* triclinic In$_7$VSe$_{20}$ (indium vanadium selenide) in P1, no. 1: r2SCAN+rVV10 ΔE$_f$ -0.45 eV atom⁻¹
* tetragonal Ho-Cr-Al compound HoCr$_4$Al$_8$ in I4/mmm, no. 139: r2SCAN ΔE$_f$ -0.30 eV atom⁻¹
* rhombohedral Y$_2$Co$_3$Si (yttrium cobalt silicide) in R$\bar{3}$m, no. 166: PBEsol ΔE$_f$ -0.47 eV atom⁻¹
* pyrochlore scandium digermanate: r2SCAN ΔE$_f$ -2.77 eV atom⁻¹